Computed values

compound  symmetry  case  theory  remark  result
CaMnNiP2  I-4m2  neutral Mn vacancy, 25-atom cell  PBEsol+DMFT  -  largest lasting moment of a d shell in the paramagnet 0.668 μB; largest instantaneous moment of a d shell 2.013 μB
tetragonal IrCo intermetallic  I41/amd  (0 0 1) facet, film 9.3 angstroms in thickness  hybrid DFT (HSE06)  doubtful: it includes the strain energy of another functional's geometry  surface energy 2.37 J/m²
orthorhombic HfGeSi2O8  Cmm2  substitutional sulfur on the oxygen site (next to 1 Ge, 1 Hf and 1 Si), on 1 of 16 sublattice sites  hybrid DFT (HSE06)  -  calculated widest gap near the Fermi level 4.347 eV; calculated gap between filled and empty levels 4.347 eV
monoclinic Zr5Ga2C3 (zirconium gallium carbide)  C2/m  -  DFT (LDA)  -  density of states within about 0.4 eV of the Fermi level 0.351 states/eV per atom
tetragonal RhCu2In intermetallic  I-4m2  neutral indium antisite on the rhodium site, calculated in a cell of 32 atoms  DFT (PBEsol)  -  density of states within about 0.4 eV of the Fermi level 0.381 states/eV per atom
Au5Ag4  I4/mmm  -  hybrid DFT (HSE06)  -  density of states within about 0.4 eV of the Fermi level 0.247 states/eV per atom
rhombohedral BaNiGa2 intermetallic  R-3m  (11-20) facet, film 4.1 angstroms in thickness  DFT (PBEsol)  -  density of states within about 0.2 eV of the Fermi level 0.939 states/eV per atom
monoclinic HfVSe3Te  Cm  -  MS-PBEl  -  density of states within about 0.2 eV of the Fermi level 0.366 states/eV per atom; spin polarisation near the Fermi level 58.88 %; largest spin moment on one atom 1.615 μB